Simulation summary

- CsF6Fe2 (#74): r2SCAN+rVV10 density 4.21 g/cm³, energy above competing phases -28 meV/atom, cohesive energy 4.53 eV/atom, states at Fermi level 0.51 per eV per atom
- ordered SrTe0.25S0.75 (#166): r2SCAN+rVV10 computed band gap 1.80 eV
- Cl2Pd (#164): r2SCAN+rVV10 largest atomic moment 1.23 μB, magnetisation 0.00 T, lead of parallel spins over the best other order -13 meV per magnetic atom
- MnO6PtSr2 (#225): r²SCAN computed band gap 0.00 eV
- AgCoKTe2 (#66): r2SCAN+rVV10 net moment 0.00 μB/atom
- CaHN (#129): GGA-PBE density 2.13 g/cm³, cohesive energy 3.81 eV/atom
- Cl6TcV (#157): r2SCAN+rVV10 net moment 0.00 μB/atom
- Br5V (#59): r2SCAN+D4 volume 33.1 Å³/atom